| Compound | Space group | System | Functional | Remark | Result |
|---|---|---|---|---|---|
| outward H diffusion at CoSi$_{2}$(110) (Co/Si termination) | - | H coverage 9.9 nm⁻² (8 per cell), least strongly bound atom, lowest-energy site at depth 2.15–4.3 Å → lowest-energy subsurface site at depth ≤ 2.15 Å, others stay on the surface | r2SCAN+rVV10 on rescaled rev-vdW-DF2 geometries | not checked against measurements | zero-point-exclusive overall barrier height 0.20 eV |
| amorphous indium gallium oxide with an atomic In:Ga ratio of 2:1 | - | O atom (neighbours Ga at 1.95 Å (which has 4 O), In at 2.23 Å (6 O), In at 2.24 Å (5 O), In at 2.35 Å (6 O); 2.42 Å from the defect) at an O vacancy (charge 0; the missing O was bonded to 2 In and 1 Ga; nearest metals In at 1.9 Å, In at 2.1 Å, Ga at 2.2 Å, In at 3.6 Å and In at 3.6 Å) | r2SCAN with half a core hole | such values missed their lab check; a learned potential made the glass; it may ionize in a larger cell | shift in the O K-edge absorption threshold with respect to the same atom without the defect -0.75 eV; O K-edge absorption centroid shift relative to the same atom without the defect -0.39 eV |
| α-cristobalite SiO$_{2}$(101) at a single-silanol coverage of 4.9 groups/nm² | - | etch step (*O)SiF(CH3)2 + HF(g) + H2O(g) → *OH + H2O(g) + SiF2(CH3)2(g) (HF breaking the last Si-O back bond, with H2O as the proton's relay), computational cell spanning 1.63 nm² in the surface plane | transition-state theory on HSE06-D3(BJ)//r2SCAN+rVV10 with a CCSD(T) cluster correction | r2SCAN+rVV10 missed its lab check on barriers; the products lie above the transition state | log10 of the rate constant in s⁻¹ for passage from the adsorbed state through the TS at 25 °C -4.2; log10 of the rate constant in s⁻¹ for passage from the adsorbed state through the TS at 250 °C 2.7; log10 of the rate constant in s⁻¹ for passage from the adsorbed state through the TS at 600 °C 6.4 |
| clean, 2×1-reconstructed (001) face of silicon | - | band of the symmetric B-H stretch of BH2 bonded to Si and Sn (one mode per cell) at the reacting site after the step BH3(g) → BH2* + H* (at the two atoms of one dimer (bare Si and bare Sn)), cell covering 2.4 square nanometres | rev-vdW-DF2 | the product may have lower forms | mean length of the bonds involved in the stretch 1.208 angstrom |
| heavily doped BP (F-43m) with 1.56% substitution of P by Ge ([Ge] = 6.7×10²⁰ cm⁻³) | - | regularly spaced neutral dopants, constrained to the pristine r2SCAN cell, no SO coupling | HSE06 on r2SCAN geometries | not checked against measurements | doping-induced valence band edge shift (aligned at the host cores) 0.167 eV; unfolded spectral weight of the valence band maximum 89 %; percentage contribution of germanium to the valence band maximum (VBM) 4.8 %; ΔE$_{CBM}$ (doped minus undoped, host cores aligned) 0.038 eV; Bloch spectral weight of the CB edge 99 %; Ge contribution to the conduction band minimum 0.5 % |
| beta-trisilicon tetranitride | - | Mg substituting for Si next to O at an interstitial site, charge -1, spin 1/2, about Cs symmetry, nucleus: O with 1 N at 1.34 Å and 1 Mg at 2.25 Å, part of the defect and with the most spin | PBEsol on HSE06 geometries | - | isotropic hyperfine interaction with the oxygen-17 nucleus -17.7 MHz; anisotropic ¹⁷O hyperfine coupling constant b (A∥ = a + 2b) -81.8 MHz; oxygen-17 quadrupole coupling constant (QCC) 14.7 MHz; ∫(ρ↑ − ρ↓) dV over the atom's Voronoi cell 0.486 electrons |
| chlorinated α-Al2O3(0001), with 5.1 terminal Cl and 5.1 bridging OH per nm² | - | reaction O-H* + Zr(NMe2)4 → O-Zr(NMe2)3* + HNMe2 (first ligand exchange), 1.37 nm² cell | rev-vdW-DF2//r2SCAN+rVV10 | r2SCAN+rVV10 missed its lab check on barriers; a higher saddle may lie on the way; a lower path may exist | ΔE‡ (from an intermediate) 3.48 eV; energy of the transition state above the separated reactants 1.05 eV; E$_{a}$,rev (from an intermediate) 2.74 eV |
| Al$_{7}$InN$_{8}$ | No. 8 | Ce substituting for In, alloy with an ordered atomic arrangement | DD-RSH-CAM | this charge state isn't settled | d$_{NN}$(Ce–N) at q = +2 2.09 angstrom; off-center distance of the Ce dopant, charge state +2 0.13 angstrom |
| clean (0001) surface of cobalt | - | surface Co atom (bonded to 9 Co, and to Cl of the adsorbate; 0.1 Å above the adsorbate-free surface's top heavy atom; one of 6 alike) beside reacted AlMeCl2 (split into CH3Al (on Co) and 2 × Cl (on Co)), 1.19 nm⁻² coverage | r2SCAN on r2SCAN+rVV10 geometries | other products may be lower | Bader charge on Co in the ground state 0.13 e; QTAIM charge of Co in the presence of the core hole, including the hole's charge 0.01 e; Co atomic spin moment (ground state) 1.86 μB; spin moment on the cobalt atom in the core-hole final state 0.52 μB |
| amorphous In-Zn oxide (In:Zn = 2:1) | - | O atom (bonded to 3 In and 1 Zn at 1.94 to 2.35 Å) (the higher in coupling of 2 such), defect-free, quenched sample 3 | HSE06 on r2SCAN geometries | such values missed their lab check; a learned potential made the glass | ¹⁷O quadrupolar coupling constant C_Q 2.10 MHz |
| titanium | No. 194 | (0 1 $\bar{1}$ 11) free surface, unreconstructed (0001) vicinal | DFT-PBEsol | not checked against measurements | surface energy γ 2.23 J/m^2 |
| Ti(CH$_{3}$)Cl$_{3}$(ads) → Ti(CH$_{2}$)Cl$_{3}$(ads) + H(ads) on Si-terminated C54-TiSi$_{2}$(111), H-precovered at 17.6 nm⁻² | - | 1.36 nm² of surface per periodic cell | RPBE//rev-vdW-DF2 | the layer has a lower arrangement that the search missed; the surface itself rearranges; the layer rearranges into a higher form than its reference, and a lower one may exist; the search may have missed a lower arrangement of the layer; may include a further rebuilding of the surface | E$_{TS}$ relative to the gas-phase reactant 2.82 eV |
| elementary step CH$_{3}$C(C)CH$_{2}$* → CH$_{3}$C(C)CH* + H* at the Al/Ru-terminated (110) surface of RuAl | - | - | harmonic transition-state theory on optB88-vdW//rev-vdW-DF2 | the same calculation in rev-vdW-DF2 missed its lab check on barriers | log10 of the forward rate constant in s⁻¹ at 200 °C 6.9; log10 of the forward rate constant in s⁻¹ at 300 °C 7.9; log10 of the forward rate constant in s⁻¹ at 400 °C 8.6; 300 °C reverse rate constant per site at unit coverages, log10(k/s⁻¹) 7.4 |
| protolytic elimination of HCl from GeCl$_{2}$(OH)$_{2}$ + H$_{2}$O to form GeCl(OH)$_{3}$ in the gas phase | - | - | CCSD(T)//ωB97X-D3(BJ) | - | 298 K reaction enthalpy 20.8 kJ/mol |
| amorphous indium zinc oxide with an atomic In:Zn ratio of 1:3 | - | O atom (bonded to 4 Zn; 2.54 Å from the defect) at an O vacancy with one H 3.7 Å away (charge -1; as H on metal; the missing O was bonded to 4 Zn; the metals nearest to the vacant site are Zn at 1.3 Å, Zn at 1.7 Å, Zn at 1.7 Å, Zn at 2.8 Å and In at 3.3 Å) | DFT (r2SCAN) | not checked against measurements; a learned potential made the glass; it may ionize in a larger cell; metals trap two of the electrons, and in HSE06 such forms are almost never as stable as charge +1; includes a lasting rearrangement of the glass; without the cell's charged background, about 0.2 eV higher per unit of positive charge; with the core hole its sign may differ | ΔE$_{B}$(O 1s, initial state) with respect to the pristine-film O average 0.07 eV; initial-state chemical shift of the O 1s XPS binding energy from the same atom's defect-free value 0.28 eV |
| layered hexagonal (held flat) Al0.67Sc0.33N with Zn on 8.33% of the cation sites and Si on 8.33% of the cation sites | - | stress-free, one quasi-random Al24Sc16Si4Zn4N48 cell | r2SCAN+rVV10 | - | effective coordination number of Zn 4.5; average bond length l$_{av}$ of Zn 2.084 angstrom; effective coordination number of N 4.3; average bond length l$_{av}$ of N 1.997 angstrom |
| a Si dangling bond (backed by three Si) near the interface of Al2O3 on Si(001) | - | 0.9 Å into the Si from interface 1, the upper (001) face of Si against Al2O3, total charge +1, reaction: Si-H → bare Si + H in a nearby bond | HISS | one path at one site in one model; the same calculation in HSE06 missed its lab check | transition-state energy relative to the neutral passivated site and a hole at the Si valence-band maximum 1.86 eV |
| carbon | No. 227 | substitutional Mg next to a vacancy, charge -3, spin 1/2, about Ci symmetry, nucleus: C with 4 C at 1.53 to 1.55 Å, 2.43 Å from the atom with the most spin, mean of 2 alike | PBEsol on HSE06 geometries | not a gapped ground state in this method | ¹³C Fermi contact term a 9.06 MHz; b(¹³C) (where A∥ = a + 2b) 1.32 MHz; ∫(ρ↑ − ρ↓) dV over the atom's Voronoi cell 0.010 electrons |
| product complex of the gas-phase protolysis Ni(CH2CHCH2)Cp + H2O2 → Ni(OOH)Cp + CH3CHCH2 | - | total electron spin 0 | PBE0-D3(BJ)//ωB97X-D3(BJ) | not checked against measurements | relative enthalpy at 298 K (vs. separated reactants) -24.2 kJ/mol |
| gallium(III) nitride | - | F substituting for N next to Mn substituting for Ga, total spin moment of 4 μB in the +2 charge state and 5 μB in the +1 charge state | HISS | from an extrapolated curve; such barriers missed their lab check, and real ones can be far lower | E$_{b}$,p (classical, CC diagram, q = +1 before capture) 0.00 eV |
| rutile SnO2 | P42/mnm | S on O's site, charge +1, spin 1/2, about C2v symmetry, nucleus: O with 3 Sn at 2.07 to 2.08 Å, 2.9 Å from the atom with the most spin, mean of 4 alike | hybrid DFT (HSE06) | this charge is never the stable one | isotropic hyperfine interaction with the oxygen-17 nucleus -3.21 MHz; anisotropic ¹⁷O hyperfine coupling constant b (A∥ = a + 2b) -4.19 MHz; oxygen-17 quadrupole coupling constant (QCC) 6.24 MHz; η$_{Q}$ 0.05; ∫(ρ↑ − ρ↓) dV over the atom's Voronoi cell 0.022 electrons; N$_{s}$↑ − N$_{s}$↓ in the atom's PAW sphere 0.001 electrons |
| pristine (010) surface of β-Ga$_{2}$O$_{3}$ | - | ordered monolayer of the thiol C8H18S (R-SH → RS* + H*, R = octyl, H* on a surface anion), molecules packed at 4.37 per nm², 3 to a cell | rev-vdW-DF2 | this kind of calculation missed its lab check | monolayer thickness d between the uppermost atoms of the uncoated substrate and of the molecules, neglecting H 9.4 angstrom |
| CH3CH2I adsorbed on Ru(0001) precovered with 2.9 tmm per nm² | - | 1.02 nm² cell, tmm: trimethylenemethane | RPBE//rev-vdW-DF2 | the same calculation in rev-vdW-DF2 missed its lab check on clean surfaces | E$_{ads}$ (negative if bound) 0.13 eV |
| titanium monoaluminide | No. 123 | L1₀ structure, shear on the (111) plane in the [1$\bar{1}$0] direction, all other stress components relaxed | DFT (r2SCAN) | this method missed its lab check; run without spin, though a magnetic state lies lower at the highest stress | ideal shear strength (first maximum of the true stress) 8.32 GPa; τ$_{ideal}$/G 0.134 |